formula	case	method	remark	result
pristine Si(001)(2×1)	reaction SbH3(g) → SbH2* + H* (dissociative adsorption) at facing atoms of two dimer rows (bare Si and bare Si), calculated in a cell of 2.36 square nanometers	r2SCAN+rVV10	its k-points omit Γ, so the gap may be too wide	highest occupied orbital energy E_HOMO of the unreacted slab (vacuum level at zero) -5.35 eV; vacuum-referenced LUMO level of the slab prior to the reaction -4.77 eV
gas-phase dissociative electron attachment e⁻ + AlMe(OiPr) → Al(OiPr) + CH3⁻	-	ωB97M-V//ωB97X-D3(BJ)	not checked against measurements	0 K thermochemical threshold energy 1.19 eV
gas-phase dissociative ionization e⁻ + Nb(NtBu)(OH) → Nb(OH) + NtBu⁺ (rearranged) + 2 e⁻	-	PBE0-D3(BJ)//ωB97X-D3(BJ)	not checked against measurements; a ground state's spin is unsure	0 K thermochemical threshold energy 11.07 eV
amorphous InZnO_x (In/Zn = 1/5)	O atom (bonded to 2 In and 2 Zn; 2.90 Å from the defect) at an O vacancy holding one H (charge -1; as H on metal; the missing O was bonded to 4 Zn; nearest metals Zn at 1.8 Å, Zn at 1.9 Å, Zn at 2.4 Å, Zn at 2.6 Å and Zn at 3.2 Å)	r2SCAN	not checked against measurements; a learned potential made the glass; it may ionize in a larger cell; metals trap two of the electrons, and in HSE06 such forms are almost never as stable as charge +1; without the cell's charged background, about 0.2 eV higher per unit of positive charge; with the core hole its sign may differ	initial-state ΔBE(O 1s) vs. the O mean in the defect-free film 0.02 eV; O 1s binding energy shift without final-state effects, relative to the same atom in the absence of the defect 0.04 eV
tetragonal (P42/nmc) HfO2 with Zr on 50% of the cation sites, with the dopants filling adjacent cation planes in turn, normal to the polar phase's c axis	stress-free, Hf16Zr16O64 cell	PBEsol	not checked against measurements	ε∞ (mean) 5.38
bare ruthenium(0001)	HfCl4 adsorbed on a full inhibitor layer of benzenethiol (bound by PhSH → C6H5* + S* + ½ H2; 1.9 per nm²), cell footprint 1.57 nm²	r2SCAN+rVV10	the inhibitors move aside, over an unknown barrier	d(Hf_mol···C_inh), shortest 2.50 Å; minimum Hf(molecule)–Ru(surface) distance 2.67 Å; precursor Hf height above the top non-hydrogen atom of the undisturbed layer 0.0 Å; adsorbate net charge from Bader analysis -0.31 e
amorphous InGaO_x (In/Ga = 3/1)	O atom (neighbours In at 2.12 Å (which has 6 O), In at 2.17 Å (5 O), In at 2.26 Å (6 O), In at 2.27 Å (5 O); 2.76 Å from the defect) at an O vacancy (charge +2; the missing O was bonded to 2 In and 1 Ga; nearest metals In at 2.4 Å, In at 2.5 Å, Ga at 3.0 Å, In at 3.2 Å and Ga at 3.4 Å)	r2SCAN ΔSCF	not checked against measurements; a learned potential made the glass; without the cell's charged background, about 0.2 eV higher per unit of positive charge	oxygen 1s core-level binding energy minus its mean value in the film without defects 0.26 eV
bare tungsten(110)	reaction HfCl4 → HfCl3* + Cl* at a full inhibitor layer of hexafluoroacetylacetone (enol) (bound by Hhfac → C5HO2F6* + ½ H2; 2.0 per nm²), cell footprint 1.48 nm²	r2SCAN+rVV10	an unconfirmed saddle	interatomic distance between the reacting hafnium and chlorine atoms at the transition state 3.32 Å; interatomic distance between the reacting chlorine and tungsten atoms at the transition state 2.55 Å
InO + F channel of gas-phase InOF dissociation	-	ωB97M-V//ωB97X-D3(BJ)	not checked against measurements	BDE(0 K) 3.88 eV
a-InGaZnO4 with surface OH (rearranged structure) after OH → F exchange at 3.4 sites/nm²	removal of one surface atom as ZnF2(g), simulation cell with a 1.16 nm² cross-section parallel to the surface	RPBE//r2SCAN+rVV10	not checked against measurements; an upper bound; one patch of a glass that a learned potential made	ΔE_rem (minimum over sites found, any ligands supplied by the surface) 2.84 eV
sp²-bonded amorphous BN	one Kr atom, guest in the most stable position of one cell, its centre 2.87 Å from the nearest atom of the empty glass, nearest guest–host pair Kr–N at 3.05 Å	rev-vdW-DF2 on r2SCAN+rVV10 geometries	not checked against measurements; the glass is a bond-switching model	binding energy of the dissolved species in the host (free gas as zero, negative if bound) 0.07 eV
amorphous Si:H at 10 at.% H concentration (cell composition H12Si108)	reaction Si-H + HF → Si-F + H2 of one molecule with one Si-H bond, at one 1.5 Å bond picked for a low product, with the attacked Si bonded to 1 H and 3 Si, and the leaving H to 1 Si	r2SCAN+rVV10	barely checked against measurements; a learned potential made the glass; some cells of the glass have a lower form; probably about 0.2 eV too low, to judge by coupled cluster on molecules	ETS (vs. free gas + empty glass) 1.08 eV
gaseous SiH(NH2)	name: amidohydridosilicon	ωB97M-V//ωB97X-D3(BJ)	more diffuse functions might bind the anion more; the ion is at best metastable	Si 3p weight in the excess-electron MO of the relaxed anion 85 %; N 2p weight in the excess-electron MO of the relaxed anion 8 %; share of the attached electron's orbital in the relaxed anion not accounted for by the isolated atoms' occupied shells 7 %; √⟨r²⟩ of the excess-electron orbital at the anion's equilibrium structure 2.4 Å
bare platinum(111)	MoO2Cl2 adsorbed on a full inhibitor layer of bis(dimethylamino)dimethylsilane (bound by SiMe2(NMe2)2 → SiC6H17N2* + ½ H2; 1.2 per nm²), cell footprint 1.67 nm²	rev-vdW-DF2//r2SCAN+rVV10	not checked against measurements	molecular adsorption energy (negative if bound) -1.28 eV
amorphous In-Ga-Zn oxide (In:Ga:Zn = 5:1:3)	O atom (bonded to 1 In and 2 Zn; to 2 In and 2 Zn without the defect; 3.71 Å from the defect) at an O vacancy holding two H (charge +2; as one H on metal and a hydroxyl; the missing O was bonded to 2 In and 1 Zn; nearest metals In at 2.0 Å, In at 2.1 Å, Zn at 2.3 Å, In at 3.2 Å and Zn at 3.3 Å)	LAK on r2SCAN geometries	such values missed their lab check; a learned potential made the glass	¹⁷O QCC (C_Q) -3.33 MHz
decomposition of chemisorbed or physisorbed AlCl2I to surface-bound AlClI and Cl on Al/Ir-terminated IrAl(110)	-	rev-vdW-DF2	the saddle has no imaginary mode on a rigid slab; the saddle is mainly another motion than the bond's breaking	dTS(Al-Cl), breaking bond 3.63 Å; transition-state net Bader charge of the adsorbate 0.13 e; ZPE(TS) − ZPE(reactant state) -0.01 eV